First-principles data

We ran HSE06 hybrid DFT on cubic Br1 Li1 O3 (space group P213, No. 198) and found that its theoretical direct gap Eg^dir is 6.21 eV.
When Tl5Se2Br (space group I4/mcm) is calculated with r2SCAN+rVV10, the average volume per atom is 30.0 Å³/atom.
We ran G0W0 with the Bethe-Salpeter equation (from r2SCAN) on β-Ca2SiO4 (space group P21/c, No. 14) and found that its theoretical G0W0+BSE optical gap is 7.15 eV, its lowest G₀W₀-BSE excitation energy at Q = 0 is 7.15 eV and its theoretical excitonic binding energy entering the optical bandgap is 0.69 eV.
We ran HSE06 hybrid DFT on hexagonal I2 Pb1 (space group P63/mmc, No. 194) and found that its theoretical direct gap Eg^dir is 3.18 eV. In the lab, I2 Pb1 (hexagonal, P-3m1) shows a band gap of 2.3 eV (300 K, direct).